Cleavage along a (111) plane decorated with N interstitials in Ir (#225) (3.91 N atoms/nm² (1 per 4 primitive surface cells), charge-neutral supercell, cleaved between atomic layers 2.22 Å apart) was studied in r²SCAN+rVV10 on r²SCAN geometries (remark: not checked against measurements), where its change in unrelaxed cleavage energy per N atom with respect to the pristine crystal equals -2.01 eV, its critical stress σc for rigid cleavage, estimated at the r²SCAN peak-stress opening equals 40.0 GPa and its relative change in peak traction compared with the pure crystal, estimated at the r2SCAN peak opening equals -11.2 %.